* rhombohedral CoAuS2 (space group R-3m): HSE06 calculated band gap 1.25 eV
* IrAsTe (space group P213), neutral Ir-on-Te antisite, 48-atom cell: LDA net spin moment of the cell 0.992 μB, largest spin moment on one atom 0.388 μB
* orthorhombic PtU (space group Cmcm): PBEsol calculated band gap 0.00 eV; vs measured: PtU (phase not stated): band gap 0 eV (a metal, no gap)
* monoclinic Ga5As4Sb (space group Cm): PBEsol0 calculated widest gap near the Fermi level 1.007 eV, calculated gap between filled and empty levels 1.007 eV
* orthorhombic CuInS2 (copper indium sulfide) (space group Pnma), (100)-oriented surface, 12.8-Å-thick slab: BLYP ionization energy 5.37 eV; vs measured: CuInS2 (I-42d): ionisation energy 5.05 eV
* rhombohedral Zn4Cu2Mg (space group R-3m), (0001)-oriented surface, 18.5-Å-thick slab: PBEsol surface energy 1.21 J/m2
* orthorhombic SrO2 (strontium peroxide) (space group Cmcm), Sc substitutional on Sr (ScSr), 1 out of 16: PBEsol net spin moment of the cell 1 μB, largest spin moment on one atom 0.602 μB
* Bi2STeI2, Br substitutional on I (BrI) (site 2 of 2) in a sheet, 1 out of 12: r²SCAN (remark: doubtful) ionization energy 6.39 eV
* trigonal Zr3SSe4Te (space group P3m1), neutral Te-on-Se antisite defect (TeSe) (site 3 of 4), 36-atom cell, μi = μi(pure element): rev-vdW-DF2 (remark: doubtful: it includes the strain energy of another functional's geometry) formation energy 0.58 eV
* rhombohedral Hg2NaRbBr6 (space group R-3), (11-20)-oriented surface, 10.7-Å-thick slab: r2SCAN+D3(BJ) calculated band gap 3.04 eV
* orthorhombic SnAl2Zn3Zr2 (space group F222): r²SCAN density 6.564 g/cm³, mean distance to the nearest neighbour 2.859 Å, lattice constant a 8.233 Å, lattice constant b 8.270 Å, lattice constant c 16.39 Å, mean distance from Al to its 12 nearest neighbours 2.905 Å
* TiRu2Ni3Al4 (space group P4mm): PBEsol calculated band gap 0.00 eV
* monoclinic AgAs2 (space group P21/c), (001)-oriented surface, 15.4-Å-thick slab: sX-LDA calculated smallest direct gap 0.620 eV
* AlNiCa, film, in (010) orientation,, ca. 8 Å thick, in the ordered crystal's own setting, outermost Ni sites occupied by Co: HSEsol calculated band gap 0.00 eV
* tetragonal Sn4PdPt (space group P4/mmm), neutral Sn-on-Pt antisite defect (SnPt), 24-atom cell, μi = μi(pure element): r²SCAN formation energy 2.85 eV
* trigonal V2Mo2S7Se (space group P3m1), neutral Mo-on-vanadium antisite defect (Mo(V)) (next to 6 S), calculated in a cell of 36 atoms: r2SCAN+D3(BJ) density of states within about 0.4 eV of the Fermi level 0.181 states/eV per atom, spin polarisation near the Fermi level -42.59 %, net spin moment of the cell 4.442 μB, largest spin moment on one atom 0.960 μB